DFT results

Q: What does PBEsol give for the (001) surface plane of Ca2AgN (No. 63) (9.8 Å film)?
A: The work function is 2.8 eV.

Q: What does HSE06 give for Mg4GaSn (No. 123)?
A: The density of states within about 0.2 eV of the Fermi level is 0.316 states/eV per atom.

Task: estimate the PBEsol result for La8Pd2Se2S3O (No. 12).
Answer: density of states within about 0.4 eV of the Fermi level 0.597 states/eV per atom and energy of mixing from La4PdSeS2 and La4PdSeO2 in the P2/m structure 26.05 meV/atom

Q: What does vdW-DF-C09 give for Ni_Ge in orthorhombic CuGeO3 (No. 51) (1 in 6) (remark: not the ground state)?
A: The net spin moment of the cell is 2 μB and the largest spin moment on one atom is 1.321 μB.

Q: What does PET-OMat-S (machine-learned potential) give for a neutral Fe vacancy (next to 8 Fe) in Fe5Al3 (Im-3m) (32-atom cell, Al-rich)?
A: The formation energy is 1.4 eV.

Q: What does PBEsol give for Fe_Pd in BaPdAg2In4 (No. 166) (1 in 4) (remark: doubtful)?
A: The net spin moment of the cell is 2.16 μB.

Q: What does r2SCAN+rVV10 give for a 2D sheet of Bi3SbGa2Te9 (No. 8) (1 layer)?
A: The theoretical band gap is 0.5 eV.

Task: estimate the r2SCAN result for the (100) surface plane of BaAgF5 (No. 2) (8.3 Å film).
Answer: ionization potential 7.0 eV

Task: estimate the PBEsol result for V_O^{×} (site 2 of 2) in LiFeTi2O6 (No. 146) (40-atom cell, from the pure elements) (remark: not the ground state).
Answer: formation energy 3.5 eV

Q: What does PBEsol give for the (100) surface plane of Hf3Si2 (No. 127) (10.5 Å film)?
A: The density of states within about 0.2 eV of the Fermi level is 0.865 states/eV per atom.

Task: estimate the HSE06 result for CsRbNbVN4 (No. 216).
Answer: formation energy -0.9 eV/atom

Task: estimate the HSE12s result for the (11-20) surface plane of Cr3N (No. 182) (4.6 Å film).
Answer: theoretical band gap 0.0 eV

Task: estimate the r2SCAN+D3(BJ) result for ZrNbS3Te (Cm).
Answer: volume 23 Å³/atom

Task: estimate the r2SCAN result for the (100) surface of TlNbOF4 (C2) (9.3 Å film).
Answer: electron affinity 3.7 eV

Q: What does PET-OMat-S (machine-learned potential) give for Bi_Cd in ordered Mg0.5Cd0.5SiP2 (No. 82) (1 in 4)?
A: The substitution energy is 1.9 eV.

Q: What does PBEsol give for InGa3As2Sb2 (Cmm2)?
A: The formation energy is -0.2 eV/atom.

Task: estimate the PBEsol result for the (110) surface of SrAsH (P21/m) (15.8 Å film).
Answer: ionization potential 3.6 eV

Task: estimate the r2SCAN+rVV10 result for Pt_Se^{×} (site 3 of 5) in ordered PtS0.25Se1.25Te0.5 (No. 1) (24-atom cell).
Answer: mean outward shift of the defect site's first shell of neighbours -0.056 Å and largest shift of a host atom 0.191 Å

Task: estimate the HSE06 result for Ru_Co (9-fold site) in ZrCoZn (No. 157) (1 in 9).
Answer: density of states within about 0.4 eV of the Fermi level 0.550 states/eV per atom

Q: What does LDA give for the (110) surface plane of VIrAl2 (No. 225) (8.5 Å film)?
A: The magnetic moment is 0.6 μB/atom.

Q: What does r2SCAN give for Zn_Al^{×} (site 2 of 2) in ZnAl4O7 (No. 15) (48-atom cell) (remark: doubtful: the cell isn't fully relaxed)?
A: The net spin moment of the cell is 1 μB and the largest spin moment on one atom is 0.267 μB.

Q: What does GAM give for Pd_Pt in BaPtTe (No. 194) (1 in 8)?
A: The theoretical gap between filled and empty levels is 0.000 eV.

Q: What does r2SCAN give for Nb_Ni in L12 Ni3Ge (1 in 24)?
A: The substitution energy is 0.8 eV.

Task: estimate the rVV10 result for a 2D sheet of Ni5AlSe2 (No. 139) (3 layers).
Answer: work function 4.9 eV

Q: What does GAM give for Pb_Na in NaTl2MnCl6 (No. 87) (1 in 5)?
A: The net spin moment of the cell is 21 μB and the largest spin moment on one atom is 4.103 μB.

Q: What does LDA give for S_P in Ag2PO4 (No. 70) (1 in 6) (remark: doubtful: it includes the strain energy of another functional's geometry)?
A: The substitution energy is 2.3 eV.

Task: estimate the HSE06 result for Bi_Se (next to 1 Mo and 2 W) in W2TiMoSe8 (No. 25) (1 in 16) (remark: doubtful: it includes the strain energy of another functional's geometry).
Answer: substitution energy 2.5 eV

Q: What does SevenNet-0 (machine-learned potential) give for Ta3WMo (No. 12)?
A: The volume is 17 Å³/atom.

Task: estimate the HSE06 result for MnGa (R-3m) (remark: doubtful: it includes the strain energy of another functional's geometry).
Answer: formation energy 0.2 eV/atom

Q: What does r2SCAN give for Cd_Ga (site 1 of 3) in FeGa (No. 166) (1 in 13)?
A: The lattice constant a is 12.57 Å, the lattice constant c is 7.739 Å, the mean distance from the doped site to its 12 nearest neighbours is 2.608 Å and the change in volume per atom is 2.190 %.

Q: What does HISS give for the (110) surface plane of Li8Pb3 (No. 12) (4.0 Å film)?
A: The density of states within about 0.2 eV of the Fermi level is 0.140 states/eV per atom.

Task: estimate the HSE06 result for the (100) surface plane of LaRuNiAs2 (No. 129) (6.4 Å film).
Answer: work function 4.0 eV